DFT results

formula	symmetry	system	theory	remark	result
WH₂Cl₄ → WHCl₄ + H (gas phase)	-	-	B2GP-PLYP-D3(BJ)//ωB97X-D3(BJ)	not checked against measurements	bond dissociation energy D_0 1.98 eV
cyclo[CH₂CH₂CH₂CH₂CH]* + * → cyclo[CH₂CH₂CH₂CHCH]* + H* over Ru(101̄5)	-	-	harmonic transition-state theory on RPBE//rev-vdW-DF2	-	log10(k_f/s⁻¹) at 200 °C 12.6; log10(k_f/s⁻¹) at 300 °C 12.7; log10(k_f/s⁻¹) at 400 °C 12.8; log₁₀(k_−1/s⁻¹), reverse step, per site with θ = 1 for each reacting adsorbate, T = 300 °C 7.7
reaction Mo(acac)2* + O* → Mo(acac)* + CH3C(O)2CHC(CH3)O* on Mo(110)	-	acac: acetylacetonate	RPBE//rev-vdW-DF2	this method puts whole depositions too far uphill	reaction energy relative to isolated adsorbed species, without coadsorbate interactions 1.09 eV
amorphous In-Ga-Zn oxide (In:Ga:Zn = 3:1:2)	-	Ga atom (neighbours O at 1.94, 1.99, 1.99, 2.11 and 2.13 Å; H at 1.71 Å; nearest metal Ga at 2.87 Å; 1.71 Å from the defect) at an O vacancy holding two H (charge 0; as two H on metals; the missing O was bonded to 2 In and 1 Ga; nearest metals In at 1.8 Å, Ga at 2.1 Å, In at 2.4 Å, Ga at 3.1 Å and Zn at 3.4 Å)	HSE06 on r2SCAN geometries	such values missed their lab check; a learned potential made the glass; includes a lasting rearrangement of the glass; the sign means little, as η is near 1	⁷¹Ga quadrupole coupling C_Q (eQV_zz/h) 9.7 MHz; quadrupole asymmetry parameter η 0.96
GaSb	F-43m	cleavage on the (110) plane, cut between atomic planes 2.17 Å apart, with Ga and Sb outermost on both sides	r2SCAN	-	rigid-body separation energy E_sep at a crack opening of 0.15 Å 0.048 J/m²; rigid-body separation energy E_sep at a crack opening of 0.3 Å 0.166 J/m²; rigid-body separation energy E_sep at a crack opening of 0.45 Å 0.328 J/m²; rigid-body separation energy E_sep at a crack opening of 0.6 Å 0.509 J/m²; rigid-body separation energy E_sep at a crack opening of 0.68 Å 0.609 J/m²; rigid-body separation energy E_sep at a crack opening of 0.8 Å 0.757 J/m²
Au_2 on clean TiC(100)	-	most stable three-dimensional or standing geometry	r2SCAN+rVV10	-	minimum intra-cluster Au-Au bond length 2.49 Å; shortest distance to a surface C atom 2.06 Å; net Bader charge of the cluster -0.39 e; net Hirshfeld spin moment of the cluster 0.0 μ_B; cluster adhesion energy referenced to the unrelaxed gas-phase cluster in its supported shape (positive means bound) 2.92 eV
InAs model cluster InCl₂(H₂O)-AsH₂ at the second transition state of its indium–arsenic bond scission by H₃PO₄ in aqueous medium	-	3 further explicit waters, etchant at 1 mol/L, a path on which the metal first binds the new group; at this point: H transfer	ωB97M-V/SMD//B3LYP-D4	-	bond order (Wiberg) of the In–As linkage to the departing fragment 0.79; IAO-derived charge of the indium center 1.13 e; IAO-derived partial atomic charge on the As being displaced 0.17 e
clean Si₀.₇₅Ge₀.₂₅(001)-(2×1)	-	reaction BH3(g) → BH2* + H* (dissociative adsorption) at the two atoms of one dimer (bare Si and bare Si), 2.41 nm² supercell	r2SCAN+rVV10	not checked against measurements; one random arrangement of the alloy	adsorption energy prior to reaction, negative for binding -2.18 eV; energy change on going from the separated reactants to the product -2.11 eV
Cl on O's site in amorphous In-Ga-Zn oxide (In:Ga:Zn = 2:1:1)	-	Fermi level at the conduction band minimum, against ½Cl2 and ½O2	HSE06	a learned potential made the glass; not checked against measurements; some of its traps are shallow in r2SCAN, and may ionise in a larger cell	σ of the defect formation energy E^f over all sampled sites for q = -1 0.60 eV
aqueous equilibrium [TeCl5]⁻ + Cl⁻ ⇌ [TeCl6]²⁻	-	-	ωB97M-V/SMD//B3LYP-D4 with 12 explicit outer waters plus a DLPNO-CCSD(T) correction found without them	the same calculation in ωB97M-V/SMD missed its lab check; the method's mean absolute error on like measurements is 2.3 log units	log K for binding at 25 °C 1.0
β-phase Si₃N₄ (0001) surface with areal densities of 6.0 NH₂/nm² and 6.0 NH/nm²	-	band of the symmetric N-H stretch of weakly hydrogen-bonded NH2 bonded to Si (4 modes per cell) at the reacting site before the step N-MoF5* + N2H4 → N-MoF4(NHNH2)* + HF (earlier: MoF6 binds at N-H and loses F as HF; one surface proton had also moved), 1.5 nm² surface cell	r2SCAN+rVV10	such values missed their lab check in r2SCAN+rVV10	intensity-weighted mean harmonic frequency 3519 1/cm; ν̃_harm with H replaced by ²H 2545 1/cm
hexagonal Zr	P6₃/mmc, no. 194	migration of the Si interstitial	PBEsol on r2SCAN geometries	not checked against measurements; activation energies built on it missed their lab check	migration energy in the (001) plane 0.40 eV; migration energy for three-dimensional diffusion 0.65 eV
fluorinated (010)-oriented beta-phase Ga₂O₃, fluorine areal density 11.6×10¹⁴ cm⁻²	-	ligand transfer F* + Si(CH3)4 → CH3* + SiF(CH3)3, which hands CH3 to a top Ga atom (originally bonded to 3 F and 2 O), 1.37 nm² supercell	r2SCAN+rVV10	the surface is metastable, as it has a lower form	ZPE correction to E_a (from the adsorbed state) -0.02 eV; change in zero-point energy from the separated reactants to the transition state 0.00 eV; ZPE correction to E_ads before reaction 0.02 eV
Si(111), with one H on each top Si atom	-	etch step (*Si)GeH(OH)2 + HF(g) + H2O(g) → *SiH + GeHF(OH)2(g) + H2O(g) (HF breaking the last Ge-Si back bond, with H2O as the proton's relay), 1.15 nm² cell	HSE06-D3(BJ)//r2SCAN+rVV10	r2SCAN+rVV10 missed its lab check on barriers	energy barrier from the adsorbed reactants to the transition state 2.05 eV; transition-state energy relative to the separated reactants 0.96 eV; reverse barrier from the adsorbed products 1.71 eV; overall activation barrier including desorption (largest uphill energy difference from any state to a later one) 2.05 eV
the reaction (EtCp)* → cyclo[C(CHCH3)CHCHCHCH]* + H* on Rh(111)	-	-	RPBE//rev-vdW-DF2	not checked against measurements	reaction energy relative to isolated adsorbed species, without coadsorbate interactions -0.27 eV
hydroxylated (101̄0) face of wurtzite-phase ZnO with singly coordinated OH at 3.0 nm⁻², bridging OH at 3.0 nm⁻² and molecular H₂O at 3.0 nm⁻²	-	band of the scissor of OH2 bonded to Zn (4 modes per cell), 1.3 nm² surface cell	rev-vdW-DF2	such values missed their lab check in r2SCAN+rVV10	intensity-weighted mean harmonic frequency 1641 1/cm
bare W(110)	-	Ga atom (in CH3Ga; bonded to C, and to 4 W of the surface) of reacted GaMe3 (split into CH3Ga (on W) and 2 × CH3 (on W)), coverage 0.88 per nm²	r2SCAN ΔSCF on r2SCAN+rVV10 geometries	its lab check passed, but had no case like this; its calibration, in a metal, may not carry over; other products may be lower	binding energy E_b of the gallium 2p3/2 level with respect to the Fermi energy after calibration to one experimental line 1115.75 eV
bare Cu(111)	-	pentakis(dimethylamido)tantalum adsorbed on a full inhibitor layer of acetic acid (bound by AcOH → C2H3O2* + ½ H2; 6.7 per nm²), less one molecule per cell,, 1.48 nm² cell	transition-state theory on r2SCAN+rVV10	not checked against measurements; with estimated vibrations	Arrhenius activation energy for molecular desorption (250 °C) 0.75 eV; log10(ν_des / s⁻¹) for desorption of the intact molecule at 250 °C 19.6; log10[k_des,mol (s⁻¹)] at 150 °C 10.7; log10[k_des,mol (s⁻¹)] at 250 °C 12.4
Σ3 (0001) twin boundary in corundum Al2O3	-	-	r2SCAN	-	maximum interstitial hole radius (hole center to nearest nucleus) 1.94 Å
Al(CH3)ClF adsorbed on Al/Rh-terminated RhAl(110)	-	-	rev-vdW-DF2	this method missed its lab check; some starts fell apart, so it may be short-lived	adsorption energy E_ads (negative = bound) -1.89 eV; ΔE_f (vs. Al(s), CH₄(g), HCl(g), HF(g), H₂(g)) -3.69 eV
amorphous indium gallium oxide (1:2 In:Ga) with one O replaced by N	-	-	DD-PBE0	a learned potential made the glass; not checked against measurements, and a related check on crystals missed; a single hole may be bound too weakly	std. dev. of the charge-state transition level ε(+1/0) over sites 0.49 eV; std. dev. of the charge-state transition level ε(0/-1) over sites 0.61 eV; width (standard deviation) of the distribution over sites of VBM-referenced (+1/0) transition levels 0.52 eV; width (standard deviation) of the distribution over sites of VBM-referenced (0/-1) transition levels 0.59 eV
amorphous InGaZnO₄ cooled from the melt at 270 K/ps	-	O atom (bonded to 1 In and 2 Ga at 1.80 to 2.05 Å), quenched sample no. 4, free of defects	r2SCAN	such values missed their lab check; a learned potential made the glass	¹⁷O C_Q 4.48 MHz; quadrupole asymmetry parameter η 0.74
cubic Ta	Im3̄m, no. 229	free-standing (110) slab, 1.17 nm thick,, 5 atomic layers thick, top surface covered by an ordered oxygen overlayer at 6.5 atoms nm⁻², T = 300 K, current ∥ [11̄1̄]	PBEsol on rescaled r2SCAN geometries	not checked against measurements	ballistic Landauer conductance per width 15.5 G₀/nm; ballistic conductance per unit cross-sectional area 1.03 ×10¹⁵ S/m²; (G_bal/A)/(G_bal/A)_bulk 0.574; (σ/τ)/(σ/τ)_bulk at equal constant τ 0.319; G_bal/G_bal,clean along the same crystal direction 0.775
Ge(100)-(2×1) with 0.5 ML OH and 0.5 ML H (one of each on every dimer, OH all on one side of the row)	-	band of the O-H stretch of OH bonded to Ge (2 modes per cell) at the reacting site after the step O-H* + MoO2Cl2 → O-MoO2Cl* + HCl, 1.3 nm² surface cell	rev-vdW-DF2	not checked against measurements; the product may have lower forms	infrared band strength per cell for out-of-plane polarisation 42 km/mol
NH₂-terminated α-cristobalite SiO₂(101) (4.9 NH₂/nm²)	-	reaction N-H* + SiMe3(NMe2) → N-SiMe3* + HNMe2 (SiMe3(NMe2) = (dimethylamino)trimethylsilane), surface cell area 1.63 nm²	HSE06-D3(BJ)//r2SCAN+rVV10	not checked against measurements; the slab has a lower form; the surface is metastable, as it has a lower form	reaction energy with the products still adsorbed, referenced to the separated reactants -0.95 eV; ΔE_r for non-interacting reactants going to non-interacting products -0.53 eV; energy required to desorb the gaseous product 0.42 eV
dissociative electron ionisation of an isolated In(SiCl₃)Cl₂ molecule giving neutral In(SiCl₃)Cl, Cl⁺ and 2 outgoing electrons	-	-	PBE0-D3(BJ)//ωB97X-D3(BJ)	not checked against measurements	thermodynamic threshold energy at 0 K 16.70 eV
second intermediate in the aqueous cleavage of the Si-C bond of Si(OH)F2-CH2SiH3 (a cluster model of SiC or SiCO) by HF2⁻	-	3 further explicit waters, etchant at 1 mol/L, associative path; at this point: adduct	ωB97M-V/SMD//B3LYP-D4	-	bond order (Wiberg) of the Si–C linkage to the departing fragment 0.76; IAO-derived charge of the silicon center 1.94 e; IAO-derived partial atomic charge on the C being displaced -1.14 e
tetragonal (P42/nmc) Hf0.5Zr0.5O2 with Al on 6.25% of the cation sites and compensating vacancies on 1.56% of the O sites	-	clamped to the polar phase's (111) plane at +2% biaxial strain, in its own lowest orientation, one quasi-random Hf15Zr15Al2O63 cell	PBEsol	not checked against measurements; the tetragonal cell is distorted, and is tetragonal only on average	direction-averaged optical permittivity 5.18
the reaction NiCp(NO)* → Ni(cyclo[CCHCHCHCH])(NO)* + H* on Al/Ni-terminated NiAl(110)	-	-	rev-vdW-DF2	this method missed its lab check	forward barrier E_a,fwd, referenced to the adsorbed reactant 1.54 eV; E_a,app (from the gas-phase reactant) -0.57 eV
2H-WSe₂	-	C substitutional on W (C_W)	r2SCAN+rVV10	-	Q_Bader(C), q = +1 -0.80 e; Q_Bader(C), q = -1 -0.78 e; Q_Bader(C), q = -2 -0.77 e
aqueous reaction between HF and AlF₂(H₂O)₃-F that breaks the Al–F bond	-	3 additional explicit water molecules, 1 M etchant, pathway in which the metal first binds the incoming group	ωB97M-V/C-PCM//B3LYP-D4	this method missed its lab check; the change with temperature is unreliable; ωB97M-V's barriers on metals are below measured ones	log10 of the Eyring rate constant per bond (s⁻¹) at 80 °C and 1 M etchant 8.0
one Cs atom on free-standing graphene with a four-atom hole (one C and its three neighbours)	-	at the transition state for passing through	r2SCAN+rVV10	the spin state depends on the k-mesh	local magnetic moment on the Cs atom from Hirshfeld partitioning 0.00 μ_B; total magnetic moment 0 μ_B